| crystal | space group | theory | modulus of rigidity [GPa] | Young modulus [GPa] |
|---|---|---|---|---|
| Mg11 O21 V10 | Cm | r2SCAN | 115 | 283 |
| TaPt3 | Pm-3m | PBEsol | 77 | 213 |